Computed values

| crystal | symmetry | case | functional | remark | result | experiment |
|---|---|---|---|---|---|---|
| ilmenite ZnSnO3 | - | (10-11) facet, 8.9 Å thick | GGA-PBE | - | average nearest-neighbor distance ⟨d_NN⟩ 2.004 angstrom; film thickness (nucleus to nucleus) 8.746 angstrom; shortest nearest-neighbor distance 1.922 angstrom | - |
| CoCrSi2 | P21 | (001) surface, 13.6 Å film | GGA-PBEsol | - | average nearest-neighbor distance ⟨d_NN⟩ 2.299 angstrom; film thickness (nucleus to nucleus) 12.38 angstrom; shortest nearest-neighbor distance 2.238 angstrom | - |
| Ni3Al4 | P-1 | neutral Al vacancy (site 1 of 2), periodic cell with 35 atoms | r2SCAN meta-GGA | - | electronic density of states near the Fermi level (within about 0.4 eV) 0.496 states/eV per atom | - |
| CoAl | - | (100) slab, approximately 8 Å thick, indexed in the ordered unit cell, with Ge on the outermost Al sites | WC | - | magnetic moment per atom 0.31 Bohr magnetons per atom | - |
| ordered In0.75Al0.25As | Pmm2 | neutral As vacancy (next to 1 Al and 3 In), 32-atom supercell, referenced to the pure elements | GGA-PBE | - | formation enthalpy 2.75 eV | - |
| Mn3Ir | P63/mmc | (10-10) facet, 4.4 Å thick | GGA-PBEsol | doubtful | E_vac − E_F 5.08 eV | - |
| CdCl2-type NiCl2 | R-3m | sheet, 1 layer | rev-vdW-DF2 | - | magnetic moment per atom 0.67 Bohr magnetons per atom | - |
| HfTiGe2Si2 | F222 | - | r2SCAN meta-GGA | - | a 5.020 angstrom; lattice constant b 8.621 angstrom; lattice parameter c 8.818 angstrom | - |
| L12 Fe3Pt | Pm-3m | - | DFT-LDA | - | electronic density of states near the Fermi level (within about 0.2 eV) 1.289 states/eV per atom; degree of spin polarisation around E_F -34.53 %; largest single-site spin moment (m_max) 2.549 μ_B | ordered moment = 2.7 μB (ordered fcc, for Fe) |
| rutile GeO2 | P42/mnm | (001) surface, 7.3 Å film | GGA-PBEsol | - | valence band maximum below the vacuum level 6.90 eV | - |
| Ag2VAlO4 | P-3m1 | neutral O self-interstitial, 32-atom supercell, referenced to the pure elements | GGA-PBE | - | formation enthalpy -0.01 eV | - |
| AlNi | P4/mmm | - | GGA-PBEsol | doubtful: the cell and its end members may not have kept one structure | alloy formation energy referenced to the Fm-3m phases of nickel and aluminum -653.7 meV atom⁻¹ | - |